Calculated properties

Co3CuN [Pm-3m]
functional: GGA-PBEsol
electron phonon coupling lambda (carriers by spin, minority): 0.70
transport electron phonon coupling (carriers by spin, minority): 0.86

BaAl2Ge2 [I4/mmm]
functional: r²SCAN
electron phonon coupling lambda: 0.35
three lowest branches share of lambda: 24 %
superconducting temperature: 0.00 K
superconducting temperature anisotropic: 0.10 K
Sommerfeld coefficient with phonon enhancement: 3.3 mJ/(K² mol of formula units)
states of both spins at Fermi level: 0.21 per eV per atom

SrPtGe3 [I4mm, no. 107]
functional: r²SCAN
electron phonon coupling lambda: 0.44
three lowest branches share of lambda: 28 %
superconducting temperature: 0.48 K
superconducting temperature anisotropic: 0.51 K
superconducting temperature by McMillan's formula: 0.56 K
superconducting temperature by Allen and Dynes formula: 0.57 K
experimental value: superconducting temperature 1 K (BaNiSn3 type, polycrystal, resistivity)

La8As4Se3S [R-3m]
functional: r²SCAN
electron phonon coupling lambda: 0.25
three lowest branches share of lambda: 3 %
superconducting temperature: 0.00 K
superconducting temperature anisotropic: 0.00 K
Sommerfeld coefficient with phonon enhancement: 18 mJ/(K² mol of formula units)
states of both spins at Fermi level: 0.38 per eV per atom

HoAu2 [I4/mmm]
functional: r²SCAN
electron phonon coupling lambda: 0.22
three lowest branches share of lambda: 44 %
superconducting temperature without 4f moments: 0.00 K
superconducting temperature anisotropic without 4f moments: 0.00 K
Sommerfeld coefficient with phonon enhancement: 2.8 mJ/(K² mol of formula units)
states of both spins at Fermi level: 0.33 per eV per atom

YZnSn [P63/mmc]
functional: r²SCAN
electron phonon coupling lambda: 0.14
three lowest branches share of lambda: 10 %
superconducting temperature: 0.00 K
superconducting temperature anisotropic: 0.00 K
Sommerfeld coefficient with phonon enhancement: 1.2 mJ/(K² mol of formula units)
states of both spins at Fermi level: 0.15 per eV per atom

WAl12 [Im-3, no. 204]
functional: r²SCAN
electron phonon coupling lambda: 0.30
three lowest branches share of lambda: 14 %
superconducting temperature: 0.00 K
superconducting temperature anisotropic: 0.00 K
Sommerfeld coefficient with phonon enhancement: 10 mJ/(K² mol of formula units)
states of both spins at Fermi level: 0.25 per eV per atom

Dy2Al3Si2 [C2/m]
functional: r²SCAN
electron phonon coupling lambda: 0.28
three lowest branches share of lambda: 20 %
superconducting temperature without 4f moments: 0.00 K
superconducting temperature anisotropic without 4f moments: 0.00 K
Sommerfeld coefficient with phonon enhancement: 5.6 mJ/(K² mol of formula units)
states of both spins at Fermi level: 0.27 per eV per atom